a-SiO2 slab with 4.1 surface OH per nm², dichlorobis(cyclopentadienyl)hafnium adsorbed on a full inhibitor layer of bis(dimethylamino)dimethylsilane (bound by SiMe2(NMe2)2 + H* → SiC4H12N* + C2H7N; 2.1 per nm²), in-plane cell area 1.45 nm²
functional: transition-state theory on rev-vdW-DF2//r²SCAN+rVV10
remark: not checked against measurements; one patch of a glass that a learned potential made; the slab has a lower form; with estimated vibrations
Arrhenius activation energy E_a,des for desorption of the intact molecule, T = 250 °C: 0.70 eV
log10(k_des/s⁻¹) for molecular desorption at 150 °C: 9.3
log10(k_des/s⁻¹) for molecular desorption at 250 °C: 10.9
log10(k_des/s⁻¹) for molecular desorption at 350 °C: 12.0